Computed values

With MACE-MPA-0 (machine-learned potential), we obtain for Ce2S2Te [No. 139] a Hill shear modulus of 8.97 GPa, an E_VRH of 24.96 GPa, an elastic stiffness c11 of 73.21 GPa, an elastic stiffness c12 of 28.29 GPa, an elastic stiffness c13 of 13.33 GPa and an elastic stiffness c33 of 86.64 GPa. Calculations on MgS [No. 186] (started as P63mc) with PET-OMAD-S (machine-learned potential) yield a Hill shear modulus of 17.45 GPa, an E_VRH of 47.39 GPa, an elastic stiffness c11 of 80.90 GPa, an elastic stiffness c12 of 47.64 GPa, an elastic stiffness c13 of 38.84 GPa and an elastic stiffness c33 of 89.02 GPa. Calculations on Rb2LaYO4 [No. 10] with SevenNet-0+D3(BJ) (machine-learned potential) yield a Hill shear modulus of 36.93 GPa, an E_VRH of 95.33 GPa, a Poisson's ratio (Voigt–Reuss–Hill average) of 0.290, a longitudinal sound speed in the polycrystalline material of 4.884 km/s, a polycrystalline transverse sound velocity of 2.654 km/s and a θ_D from elastic constants of 334.4 K. With PET-MAD-S 1.6 (machine-learned potential), we obtain for Ta4Nb3W [No. 123] a Hill shear modulus of 33.72 GPa, an E_VRH of 93.25 GPa, an elastic stiffness c11 of 175.3 GPa, an elastic stiffness c12 of 112.2 GPa, an elastic stiffness c13 of 113.5 GPa and an elastic stiffness c33 of 166.1 GPa. Calculations on LaCdPTe [No. 166] with GGA-PBEsol yield a Hill shear modulus of 9.26 GPa, an E_VRH of 24.99 GPa, an elastic stiffness c11 of 76.58 GPa, an elastic stiffness c12 of 21.82 GPa and an elastic stiffness c13 of 13.28 GPa. With SevenNet-l3i5 (machine-learned potential), we obtain for CuAlF6 [No. 143] a Hill shear modulus of 41.46 GPa, an E_VRH of 90.65 GPa, a highest zone-center phonon frequency of the computed cell of 630.8 cm⁻¹, a ΔE vs. R-3 order of -21.36 meV per atom, a Poisson's ratio (Voigt–Reuss–Hill average) of 0.093 and a longitudinal sound speed in the polycrystalline material of 5.041 km/s. With rVV10, we obtain for Ge6H22N2O6P2 [No. 14] a Hill shear modulus of 5.59 GPa, an E_VRH of 14.26 GPa and a Poisson's ratio (Voigt–Reuss–Hill average) of 0.275. Calculations on Nb2Co8NiAl [P3m1] with SevenNet-0 (machine-learned potential) yield a Hill shear modulus of 25.44 GPa, an E_VRH of 72.84 GPa, an elastic stiffness c11 of 246.3 GPa, an elastic stiffness c12 of 145.4 GPa, an elastic stiffness c13 of 136.8 GPa and an elastic stiffness c33 of 264.2 GPa. Calculations on Fe2CoAlC [No. 123] with PET-OMat-S (machine-learned potential) yield a Hill shear modulus of 129.7 GPa, an E_VRH of 322.4 GPa, an elastic stiffness c11 of 450.7 GPa, an elastic stiffness c12 of 99.29 GPa, an elastic stiffness c13 of 92.43 GPa and an elastic stiffness c33 of 414.6 GPa. Calculations on InGa2Al3P6 [No. 156] with PET-OMat-S (machine-learned potential) yield a Hill shear modulus of 43.21 GPa, an E_VRH of 108.7 GPa, an elastic stiffness c11 of 135.7 GPa, an elastic stiffness c12 of 50.04 GPa, an elastic stiffness c13 of 35.34 GPa and an elastic stiffness c33 of 160.9 GPa. With GGA-PBEsol, we obtain for K2HgCl4 [No. 12] a Hill shear modulus of 8.38 GPa, an E_VRH of 21.96 GPa, a Poisson's ratio (Voigt–Reuss–Hill average) of 0.310, a longitudinal sound speed in the polycrystalline material of 2.952 km/s and a polycrystalline transverse sound velocity of 1.548 km/s. With rigid-ion Morse (force field), we obtain for Sr3CaO4 [Cmmm] a Hill shear modulus of 46.09 GPa, an E_VRH of 117.0 GPa, a Poisson's ratio (Voigt–Reuss–Hill average) of 0.269, a longitudinal sound speed in the polycrystalline material of 5.555 km/s, a polycrystalline transverse sound velocity of 3.123 km/s and a θ_D from elastic constants of 409.6 K. Calculations on CsRbNiC2 [No. 187] with MACE-MPA-0 (machine-learned potential) yield a Hill shear modulus of 13.64 GPa, an E_VRH of 35.20 GPa and a Poisson's ratio (Voigt–Reuss–Hill average) of 0.290. Calculations on Ca2Se3 [P-1] with r²SCAN yield a Hill shear modulus of 19.95 GPa, an E_VRH of 52.47 GPa, a Poisson's ratio (Voigt–Reuss–Hill average) of 0.315, a longitudinal sound speed in the polycrystalline material of 4.311 km/s and a polycrystalline transverse sound velocity of 2.242 km/s. Calculations on AgZn2ScSe4 [No. 6] with GGA-PBEsol yield a Hill shear modulus of 12.84 GPa, an E_VRH of 35.74 GPa, a Poisson's ratio (Voigt–Reuss–Hill average) of 0.392, a longitudinal sound speed in the polycrystalline material of 3.771 km/s and a polycrystalline transverse sound velocity of 1.589 km/s. Calculations on Ba3SiSe [Imma] with SG4 yield a Hill shear modulus of 8.40 GPa, an E_VRH of 22.75 GPa, a Poisson's ratio (Voigt–Reuss–Hill average) of 0.354, a longitudinal sound speed in the polycrystalline material of 2.990 km/s and a polycrystalline transverse sound velocity of 1.423 km/s. With SevenNet-0 (machine-learned potential), we obtain for ReRu3 [No. 194] a Hill shear modulus of 43.33 GPa, an E_VRH of 124.5 GPa, an elastic stiffness c11 of 386.3 GPa, an elastic stiffness c12 of 291.6 GPa, an elastic stiffness c13 of 291.1 GPa and an elastic stiffness c33 of 416.2 GPa. Calculations on Nb3B4 [No. 71] with PET-MAD-S 1.6 (machine-learned potential) yield a Hill shear modulus of 190.0 GPa, an E_VRH of 445.9 GPa, a Poisson's ratio (Voigt–Reuss–Hill average) of 0.173, a longitudinal sound speed in the polycrystalline material of 8.139 km/s, a polycrystalline transverse sound velocity of 5.116 km/s and a θ_D from elastic constants of 765.3 K. With SevenNet-l3i5 (machine-learned potential), we obtain for BaIrSnO6 [P312] a Hill shear modulus of 31.91 GPa, an E_VRH of 84.32 GPa, an elastic stiffness c11 of 159.0 GPa, an elastic stiffness c12 of 88.87 GPa, an elastic stiffness c13 of 47.64 GPa and an elastic stiffness c33 of 82.69 GPa. Calculations on LaZrPt2Ge2 [P-3m1] with MACE-MPA-0 (machine-learned potential) yield a Hill shear modulus of 42.17 GPa, an E_VRH of 111.6 GPa, an elastic stiffness c11 of 205.5 GPa, an elastic stiffness c12 of 85.81 GPa, an elastic stiffness c13 of 77.60 GPa and an elastic stiffness c33 of 108.1 GPa. With PET-MAD-S 1.6 (machine-learned potential), we obtain for Ag3SbTe4 [No. 12] a Hill shear modulus of 12.07 GPa, an E_VRH of 33.02 GPa, a Poisson's ratio (Voigt–Reuss–Hill average) of 0.368, a longitudinal sound speed in the polycrystalline material of 2.811 km/s, a polycrystalline transverse sound velocity of 1.286 km/s and a θ_D from elastic constants of 143.5 K. With PET-OMat-S (machine-learned potential), we obtain for CoPtNi2Ag4 [No. 107] a Hill shear modulus of 39.46 GPa, an E_VRH of 107.3 GPa, an elastic stiffness c11 of 158.4 GPa, an elastic stiffness c12 of 126.0 GPa, an elastic stiffness c13 of 109.0 GPa and an elastic stiffness c33 of 152.2 GPa. With PET-OMat-S (machine-learned potential), we obtain for Zr4WC4 [No. 87] a Hill shear modulus of 134.1 GPa, an E_VRH of 326.3 GPa, an elastic stiffness c11 of 391.4 GPa, an elastic stiffness c12 of 98.87 GPa, an elastic stiffness c13 of 93.24 GPa and an elastic stiffness c33 of 373.9 GPa. With GGA-PBEsol, we obtain for MgSn4Se5 [I4/m] a Hill shear modulus of 27.48 GPa, an E_VRH of 70.36 GPa, an elastic stiffness c11 of 120.0 GPa, an elastic stiffness c12 of 30.23 GPa, an elastic stiffness c13 of 13.66 GPa and an elastic stiffness c33 of 125.7 GPa. With PET-OMat-S (machine-learned potential), we obtain for YFeC2 [Cc] a Hill shear modulus of 72.15 GPa, an E_VRH of 188.0 GPa, a Poisson's ratio (Voigt–Reuss–Hill average) of 0.303, a longitudinal sound speed in the polycrystalline material of 6.660 km/s, a polycrystalline transverse sound velocity of 3.540 km/s and a θ_D from elastic constants of 512.0 K. With r²SCAN, we obtain for Mg2AgGaSeS3 [No. 8] a Hill shear modulus of 20.27 GPa, an E_VRH of 54.76 GPa, a Poisson's ratio (Voigt–Reuss–Hill average) of 0.351, a longitudinal sound speed in the polycrystalline material of 4.917 km/s and a polycrystalline transverse sound velocity of 2.359 km/s. With BEEF-vdW, we obtain for RaPtCl6 [No. 166] a Hill shear modulus of 7.63 GPa, an E_VRH of 19.89 GPa, an elastic stiffness c11 of 18.08 GPa, an elastic stiffness c12 of 10.55 GPa and an elastic stiffness c13 of 14.50 GPa. With PET-MAD-S 1.6 (machine-learned potential), we obtain for ordered YAs0.5Sb0.5 [No. 187] a Hill shear modulus of 45.76 GPa, an E_VRH of 111.5 GPa, a highest zone-center phonon frequency of the computed cell of 216.4 cm⁻¹, a ΔE vs. P63/mmc order of 33.83 meV per atom, a Poisson's ratio (Voigt–Reuss–Hill average) of 0.218 and a longitudinal sound speed in the polycrystalline material of 4.753 km/s. With MACE-MPA-0+D3(BJ) (machine-learned potential), we obtain for YGaS3 [No. 62] a Hill shear modulus of 29.42 GPa, an E_VRH of 79.24 GPa, a Poisson's ratio (Voigt–Reuss–Hill average) of 0.347, a longitudinal sound speed in the polycrystalline material of 5.372 km/s, a polycrystalline transverse sound velocity of 2.602 km/s and a θ_D from elastic constants of 323.6 K. Calculations on TaMoB [No. 63] with PET-OMat-S (machine-learned potential) yield a Hill shear modulus of 158.4 GPa, an E_VRH of 395.9 GPa, a Poisson's ratio (Voigt–Reuss–Hill average) of 0.250, a longitudinal sound speed in the polycrystalline material of 6.202 km/s, a polycrystalline transverse sound velocity of 3.580 km/s and a θ_D from elastic constants of 504.7 K. Calculations on HfAsO4F [No. 12] with SevenNet-0 (machine-learned potential) yield a Hill shear modulus of 41.53 GPa, an E_VRH of 110.8 GPa, a Poisson's ratio (Voigt–Reuss–Hill average) of 0.333, a longitudinal sound speed in the polycrystalline material of 5.237 km/s, a polycrystalline transverse sound velocity of 2.618 km/s and a θ_D from elastic constants of 370.3 K. Calculations on Sc4Sb2BiP [P-3m1] with MACE-MPA-0 (machine-learned potential) yield a Hill shear modulus of 40.25 GPa, an E_VRH of 101.2 GPa, an elastic stiffness c11 of 109.9 GPa, an elastic stiffness c12 of 38.69 GPa, an elastic stiffness c13 of 55.62 GPa and an elastic stiffness c33 of 106.0 GPa.